KCuH₃ in P6₃/mmc was studied in PBEsol (remark: without LO-TO splitting), where its highest optical phonon frequency at Γ equals 1379 cm⁻¹.
Within PBEsol+SOC, EuNiSnGe₂ in I4mm (at the lattice parameters of CaNiSnGe₂) is found to have a net magnetic moment μ of 1.4 Bohr magnetons per atom.
Within SCAN+rVV10, Ni5GaP in P4/mmm (+0.8% biaxial strain in the (100) plane) is found to have an average DOS within approximately ±0.2 eV of the Fermi level of 0.175 states/eV per atom.
Within LDA, RuAgF₆ in P3̄1c (at 5 gigapascals) is found to have a net magnetic moment μ of 0.4 Bohr magnetons per atom.
HfTiO₄ in Cmmm was studied in r²SCAN, where its cell volume per atom equals 11 Å^3/atom.
Cd₅Zn₃Se₆Te₂ in R3m was studied in PBEsol, where its heat of formation equals -0.5 eV atom⁻¹.
Ti2Nb2AgCu5 in P4mm was studied in PET-OMat-S (machine-learned potential), where its elastic constant C11 equals 143.4 GPa, its elastic constant C12 equals 151.9 GPa, its elastic constant C13 equals 100.1 GPa, its elastic constant C33 equals 211.2 GPa and its elastic constant C44 equals 40.21 GPa.
LuCuO₃ in R3̄c was studied in r²SCAN, where its density equals 9.136 g/cm3, its average nearest-neighbour interatomic distance equals 1.988 Å, its cell parameter a equals 5.403 Å, its unit cell dimension c equals 12.36 Å and its average Lu-site bond length (9 nearest neighbors) equals 2.486 Å.
CaSc₂SiO₆ in Cc was studied in HSE06+BSE, where its binding energy of the lowest Q = 0 exciton equals 1.290 eV, its lowest optically allowed excitonic transition energy equals 5.004 eV and its BSE refractive index at 589 nm equals 1.908.
Within HSE06, Ca₃NiN₂O in P4/mmm (remark: not the ground state) is found to have a largest on-site spin moment of 1.239 Bohr magnetons.
CaFe₂Si₂ in I4/mmm (at 2 gigapascals) was studied in PBEsol+DMFT, where its largest persistent d-electron local moment in the paramagnet equals 1.111 Bohr magnetons, its largest instantaneous d-electron local moment equals 1.992 Bohr magnetons and its quasiparticle mass renormalisation equals 2.474.
Within r²SCAN, Ba₂MnSe₄ in Fmmm (remark: not the ground state) is found to have a cell parameter a of 7.014 Å, a lattice parameter b of 7.018 Å, a unit cell dimension c of 16.21 Å, a density of 5.372 g/cm3, an average nearest-neighbour interatomic distance of 2.726 Å and a min. Mn–1NN distance of 2.481 Å.